Simulation summary

1. clean Si-Co-Si trilayer-terminated CoSi2(111), C atom (bonded to 3 H and C) of intact adsorbed HNEtMe, adsorbed at an areal density of 0.91/nm²: r2SCAN ΔSCF on r2SCAN+rVV10 geometries (remark: not checked against measurements) initial-state part of the C 1s shift (relative to C bonded to 3 H and C in gaseous HNEtMe, after adding the adsorbate-free surface's work function) 1.92 eV
2. (OH + H)/Ge(100)-(2×1) (one pair per dimer, all OH on one side of the row), C atom (in C3H9Si; bonded to 3 H and Si; one of 3 alike) of the adsorbed product of the step O-H* + SiMe3(NMe2) → O-SiMe3* + HNMe2, adsorbed at an areal density of 0.78/nm²: r2SCAN ΔSCF on r2SCAN+rVV10 geometries (remark: not checked against measurements; the product may have lower forms) initial-state term of the carbon 1s core-level shift (CLS), taking carbon bonded to 3 H and Si in an isolated (CH₃)₃SiN(CH₃)₂ molecule as zero 0.17 eV
3. Ru(0001)-(1×1)-H with H in all fcc hollows, C atom (in C8H22N2Si; bonded to 3 H and C; C-C 1.52 Å; one of 5 alike) of reacted SiH2(NHtBu)2 (turned into C8H23N2Si (with H from the slab, on Ru)), adsorbed at an areal density of 0.63/nm²: r2SCAN ΔSCF on r2SCAN+rVV10 geometries (remark: not checked against measurements; other products may be lower) initial-state part of the C 1s shift (relative to C bonded to 3 H and C in gaseous SiH2(NHtBu)2, after adding the adsorbate-free surface's work function) 1.76 eV
4. heterostructure of SiO2 on 4H-SiC with (1-100) substrate orientation, C atom (bonded to 1 C at 1.50 Å and 3 Si at 1.92 to 1.98 Å; bonded to the added C; 1.4 Å into the 4H-SiC from the interface) at C on Si's site (charge +1; spin moment 1 μB; 2.3 Å into the 4H-SiC from the interface) in a stack: PBEsol ΔSCF on HSE06 geometries (remark: atoms' shifts narrowly missed their lab check; one small model of the interface) initial-state contribution to the C 1s core-level shift relative to the same atom without the defect 1.53 eV, core-hole screening contribution to the C 1s shift with respect to the same atom in the absence of the defect -0.24 eV
5. hydroxylated monoclinic HfO2(-111), with 2.3 terminal OH and 2.3 bridging OH per nm², C atom (in COS; bonded to O and S, and to O of the surface) of reacted COS (turned into CHO2S (with OH from the slab, on Hf)), coverage 0.76 per nm²: r2SCAN ΔSCF on r2SCAN+rVV10 geometries (remark: not checked against measurements; other products may be lower) initial-state contribution to the C 1s core-level shift relative to C bonded to O and S in gaseous COS 0.84 eV
6. bare Ta(110), C atom (in CO; bonded to O, and to 3 Ta of the surface) of the adsorbed product of the step Ru(dmbd)(CO)3 → Ru(dmbd)(CO)2* + CO* (dmbd = 2,3-dimethylbutadiene), coverage 0.81 per nm²: r2SCAN ΔSCF on r2SCAN+rVV10 geometries (remark: not checked against measurements; the product may have lower forms) initial-state part of the C 1s shift (relative to C bonded to O and Ru in gaseous Ru(dmbd)(CO)3, after adding the adsorbate-free surface's work function) -0.77 eV
7. (OH + H)/Si(100)-(2×1) (one pair per dimer, all OH on one side of the row), C atom (in COS; bonded to O and S, and to Si of the surface) of reacted COS (inserted into a surface Si-Si bond), adsorbed at an areal density of 0.85/nm²: r2SCAN ΔSCF on r2SCAN+rVV10 geometries (remark: not checked against measurements; the surface is metastable, as it has a lower form; other products may be lower) initial-state contribution to the C 1s core-level shift relative to C bonded to O and S in gaseous COS -1.08 eV